Computed values

Ni4P4Ti5 [I4/m, no. 87] by r2SCAN -> reflectance at a wavelength of 450 nm 48 %, reflectance at a wavelength of 550 nm 46 %, reflectance at a wavelength of 633 nm 50 %, reflectance at a wavelength of 650 nm 51 %
CuMg2Pd [P4/mmm, no. 123] by r2SCAN -> reflectance at a wavelength of 450 nm 65 %, reflectance at a wavelength of 550 nm 62 %, reflectance at a wavelength of 633 nm 77 %, reflectance at a wavelength of 650 nm 78 %
B2HoRh3 [P6/mmm, no. 191] by r2SCAN -> reflectance at a wavelength of 450 nm 46 %, reflectance at a wavelength of 550 nm 54 %, reflectance at a wavelength of 633 nm 58 %, reflectance at a wavelength of 650 nm 59 %
AgInMgSc [F-43m, no. 216] by r2SCAN -> reflectance at a wavelength of 450 nm 45 %, reflectance at a wavelength of 550 nm 42 %, reflectance at a wavelength of 633 nm 49 %, reflectance at a wavelength of 650 nm 50 %
Bi3Pd12Y [P4/mmm, no. 123] by r2SCAN -> reflectance at a wavelength of 450 nm 59 %, reflectance at a wavelength of 550 nm 62 %, reflectance at a wavelength of 633 nm 62 %, reflectance at a wavelength of 650 nm 62 %
V2WMo [F-43m] by r2SCAN -> reflectance at a wavelength of 450 nm 55 %, reflectance at a wavelength of 550 nm 58 %, reflectance at a wavelength of 633 nm 59 %, reflectance at a wavelength of 650 nm 59 %
AlPd2Zr [P63/mmc, no. 194] by r2SCAN -> reflectance at a wavelength of 450 nm 51 %, reflectance at a wavelength of 550 nm 45 %, reflectance at a wavelength of 633 nm 38 %, reflectance at a wavelength of 650 nm 36 %
Eu4OSb2 [I4/mmm, no. 139] by r²SCAN+rVV10 -> reflectance at a wavelength of 450 nm 35 %, reflectance at a wavelength of 550 nm 29 %, reflectance at a wavelength of 633 nm 27 %, reflectance at a wavelength of 650 nm 27 %
Mo3Re2C [P4132] by r2SCAN -> reflectance at a wavelength of 450 nm 56 %, reflectance at a wavelength of 550 nm 62 %, reflectance at a wavelength of 633 nm 62 %, reflectance at a wavelength of 650 nm 63 %
Ir2SiSr2 [C2/c, no. 15] by r2SCAN -> reflectance at a wavelength of 450 nm 44 %, reflectance at a wavelength of 550 nm 43 %, reflectance at a wavelength of 633 nm 44 %, reflectance at a wavelength of 650 nm 45 %
AgLa3Mg2 [Cmmm, no. 65] by r2SCAN -> reflectance at a wavelength of 450 nm 54 %, reflectance at a wavelength of 550 nm 56 %, reflectance at a wavelength of 633 nm 60 %, reflectance at a wavelength of 650 nm 62 %
IrSrZn3 [C2/m, no. 12] by r2SCAN -> reflectance at a wavelength of 450 nm 49 %, reflectance at a wavelength of 550 nm 53 %, reflectance at a wavelength of 633 nm 53 %, reflectance at a wavelength of 650 nm 53 %